Computed values

Task: estimate the r²SCAN result for Mn2OBr2 in Fddd.
Answer: magnetic moment 0.0 μB/atom

Q: What does r²SCAN give for tetragonal Cl$_2$O$_5$Sc$_2$Sr$_3$ in I4/mmm?
A: The magnetic moment is 0.0 μB/atom.

Q: What does r²SCAN give for cubic Hf$_2$IrMn in Fm-3m?
A: The density is 15.23 g/cm³, the cohesive energy is 6.38 eV/atom and the states at Fermi level is 0.14 per eV per atom.

Task: estimate the r2SCAN+rVV10 result for orthorhombic Cl$_2$I$_2$Re in Fdd2.
Answer: largest altermagnetic splitting 0.24 eV, mean altermagnetic splitting 0.044 eV and lead of the best altermagnetic order over the best other 1.9 meV per magnetic atom